NiSi in Pmmn
functional: HSE06 hybrid DFT
N(E) within ~0.2 eV of E_F: 0.202 states/eV per atom
mean carrier speed at the Fermi energy: 7.481 10⁵ m/s

ordered YSc0.5In0.5N2 in Cmmm, +1.2% biaxial strain in the (001) plane
functional: r2SCAN meta-GGA
strain energy: 4.630 meV/atom
mean in-plane stress σ_∥ (positive = tensile): 4.523 GPa

CsRb2ScP2O8 in P-3m1
functional: r2SCAN meta-GGA
average volume per atom: 15.5 Å^3/atom

CaPt3Al2 in P6/mmm
functional: GGA-PBEsol
N(E) within ~0.4 eV of E_F: 0.300 states/eV per atom
shear modulus (VRH average): 80.82 GPa
Hill Young's modulus E_H: 205.0 GPa
elastic stiffness c11: 251.5 GPa
elastic stiffness c12: 73.03 GPa
elastic stiffness c13: 97.73 GPa

Ca4AsSe2Cl in I4/mmm
functional: HSE06 hybrid DFT
average volume per atom: 26.3 Å^3/atom

FeMoAl in P-3m1
functional: GAM
remark: not the ground state
N(E) within ~0.4 eV of E_F: 0.750 states/eV per atom
near-E_F spin polarization: 7.31 %
max. Γ phonon freq. (computed cell): 388.0 cm^-1
largest local magnetic moment (spin contribution): 2.478 μ_B
E_mix (ref. Fe2Al and Mo2Al, both P-3m1): 156.7 meV/atom

Ba2ZnH6 in P-3m1, -1.2% biaxial strain in the (0001) plane
functional: DSH
calculated band-gap energy: 3.31 eV

In7N2P4As in R3m, -0.75% uniaxial strain along [11-20]
functional: PET-MAD-S 1.6 (machine-learned potential)
remark: without LO-TO splitting
highest phonon wavenumber at q = 0 (without LO–TO splitting): 532 cm^-1

CaAu3B in P4mm
functional: r2SCAN meta-GGA
average volume per atom: 17.8 Å^3/atom

B2 CoFe, -1.2% biaxial strain in the (110) plane
functional: r2SCAN meta-GGA
magnetization M: 2.40 μ_B/atom
experimental value: unstrained CoFe (CuZn type, Pm-3m): saturation moment per atom = 2.35 μB (0 K, ordered state)

NbCuNi6 in Cmmm, at 4 GPa
functional: r2SCAN meta-GGA
lattice constant a: 5.068 Å
lattice parameter b: 6.964 Å
cell length c: 5.073 Å
ρ_calc: 9.435 g/cc
average nearest-neighbor distance: 2.474 Å
shortest Cu–neighbor distance in the first coordination shell: 2.477 Å

ordered MgBr0.5I1.5 in Pm
functional: r2SCAN+rVV10
remark: doubtful
effective mass of electrons: 0.55 m_e

NiPd3Si8 in Pm-3m
functional: HSE06 hybrid DFT
calculated band-gap energy: 0.00 eV

TlAlPAs in R3m
functional: SG4
remark: doubtful: the gap is so narrow that the bands may be inverted
effective mass of electrons: 0.02 m_e

K2CuIrH6 in P-3m1
functional: HSE06 hybrid DFT
minimum optical phonon frequency ω_min at the Γ point (imaginary modes negative): -31.89 cm^-1

ordered FrRb2I0.5Br2.5 in C2/m
functional: r2SCAN meta-GGA
average volume per atom: 46.4 Å^3/atom

ordered In0.25Ga0.75P0.5Sb0.5 in P3m1, -1.5% biaxial strain in the (0001) plane
functional: r2SCAN meta-GGA
N(E) within ~0.2 eV of E_F: 0.028 states/eV per atom
strain energy: 5.378 meV/atom
mean in-plane stress σ_∥ (positive = tensile): -2.282 GPa

TiSiO4 in I41md
functional: MACE-MPA-0 (machine-learned potential)
elastic stiffness c44: 156.0 GPa
max. Γ phonon freq. (computed cell): 859.2 cm^-1
Hill-averaged Poisson ratio: 0.258
polycrystalline longitudinal elastic wave velocity v_l: 10.19 km s⁻¹
transverse wave speed c_T in a polycrystalline solid: 5.819 km s⁻¹
θ_D from elastic constants: 915.0 K

OsRuAs4 in P2/m
functional: GGA-PBEsol
shear modulus (VRH average): 121.1 GPa
Hill Young's modulus E_H: 296.0 GPa
Hill-averaged Poisson ratio: 0.222
polycrystalline longitudinal elastic wave velocity v_l: 5.887 km s⁻¹
transverse wave speed c_T in a polycrystalline solid: 3.520 km s⁻¹

TaV5 in P-3m1
functional: r2SCAN meta-GGA
N(E) within ~0.2 eV of E_F: 1.559 states/eV per atom
free-carrier plasma energy averaged over all directions: 6.031 eV
Drude ħω_p (ab-plane component): 5.846 eV
ρ × λ (directional average): 5.293 10⁻¹⁶ Ω m²
resistivity–mean free path product in the basal plane: 5.441 10⁻¹⁶ Ω m²
ρλ figure of merit for c-axis transport: 5.022 10⁻¹⁶ Ω m²

TiPtS3Se in P3m1, -1.6% biaxial strain in the (0001) plane
functional: HSE06+D3(BJ)
calculated band-gap energy: 0.63 eV

ordered MgS0.2Se0.2Te0.6 in R3m
functional: DFT-LDA
remark: doubtful: it includes the strain energy of another functional's geometry
E_form: -1.00 eV atom⁻¹

LaInF6 in Fm-3m
functional: PET-MAD-S 1.6 (machine-learned potential)
shear modulus (VRH average): 23.37 GPa
Hill Young's modulus E_H: 63.45 GPa
elastic stiffness c11: 184.4 GPa
elastic stiffness c12: 19.17 GPa
elastic stiffness c44: 6.27 GPa
Hill-averaged Poisson ratio: 0.357

zincblende Si0.5Ge0.5, +3.6% uniaxial strain along [001]
functional: r2SCAN meta-GGA
minimum optical phonon frequency ω_min at the Γ point (imaginary modes negative): 405.7 cm^-1

Li2CdGeS3Se in Cm
functional: HSE06 hybrid DFT
average nearest-neighbor distance at the 4-coordinate Li site: 2.443 Å

Nb2VMo in Fm-3m
functional: SevenNet-0 (machine-learned potential)
remark: without LO-TO splitting
highest phonon wavenumber at q = 0 (without LO–TO splitting): 140 cm^-1

Li4CdN2 in R-3m
functional: PET-OMAD-S (machine-learned potential)
remark: without LO-TO splitting
highest phonon wavenumber at q = 0 (without LO–TO splitting): 619 cm^-1

Ta2GaC in R3m
functional: GAM
N(E) within ~0.2 eV of E_F: 0.340 states/eV per atom
mean carrier speed at the Fermi energy: 5.602 10⁵ m/s
free-carrier plasma energy averaged over all directions: 5.049 eV
Drude ħω_p (ab-plane component): 5.916 eV
Drude ħω_p (c-axis component): 2.545 eV
ρ × λ (directional average): 12.98 10⁻¹⁶ Ω m²

Ba2MgO3 in Immm
functional: DD-r2SCANH
calculated band-gap energy: 4.22 eV

Ba2LaTaSe6 in R-3
functional: optB86b-vdW
calculated lowest direct band-gap energy E_dir: 0.854 eV

SnGeSeTe in Pmn21
functional: optB86b-vdW
effective mass of electrons: 0.24 m_e

ordered ZrS1.5Se0.5 in P-3m1
functional: HSE06+D3(BJ)
calculated lowest direct band-gap energy E_dir: 1.271 eV
m_h* (harmonic average over directions): 0.509 m_e